DFT results

r2SCAN+U gives WNiCa2O6 (space group #12) a sizes of spin moments (with spin-orbit coupling, Ni) of 1.70 μB.
DFT-r2SCAN gives Sc4SiTe3 (space group I4/mmm) an absorption of a small sphere in water (400 to 700 nm) of 15 μm²/μm³ and an absorption of a small sphere in water (700 to 1350 nm) of 10 μm²/μm³.
DFT-r2SCAN gives Au6Pd5Zr (space group #65) a unscreened plasma energy of free electrons of 3.99 eV, a least unscreened plasma energy over polarisations of 3.55 eV, a lowest plasmon of 21.99 eV, a plasmonic quality −ε1/ε2 at 633 nm of 0.11, a sunlight absorbed by an opaque piece of 37 % and a daylight through a 10 nm film of 20 %.
r2SCAN+rVV10 gives Sc2NaCs3Cl9 (space group #164) a magnetic moment of 0.07 μB per atom.
DFT-r2SCAN predicts that the 99Ru Mössbauer spectrum of La8RuRhIr2 (space group P2/m) has an isomer shift against Ru metal (Ru) of 0.41 mm/s, a quadrupole coupling (Ru) of 0.28 mm/s, a field gradient Vzz (Ru) of 3.63 ×10²¹ V/m² and a field gradient's asymmetry (Ru) of 0.61.
DFT-r2SCAN gives YPd7Sn2 (space group I4/mmm) a unscreened plasma energy of free electrons of 4.44 eV, a least unscreened plasma energy over polarisations of 4.38 eV, a plasmonic quality −ε1/ε2 at 633 nm of 0.01, a sunlight absorbed by an opaque piece of 43 %, a daylight through a 10 nm film of 22 % and a width of hyperbolic range of 0.00 eV.
DFT-r2SCAN predicts that Zn4TlLi3F12 (space group #204) has a nearest neighbours (Li–F) of 1.98 Å, a nearest neighbours (Zn–F) of 2.05 Å and a nearest neighbours (Tl–F) of 2.80 Å.
DFT-r2SCAN predicts that RuTa3 (space group #63) has a plasma frequency of 4.80 eV, a rms Fermi velocity of 5.57 ×10⁵ m/s, a resistivity times mean free path of 13.0 ×10⁻¹⁶ Ω m², a lowest plasma frequency of 4.20 eV, a highest plasma frequency of 5.18 eV and a resistivity times mean free path along best axis of 11.3 ×10⁻¹⁶ Ω m².